First-principles data

monoclinic ScVO4 [P2/c] was studied in DFT-r2SCAN, where its formation energy equals -3.1 eV per atom.

monoclinic Sr2ScIrO6 [C2/m] was studied in DFT-r2SCAN, where its formation energy equals -2.6 eV per atom.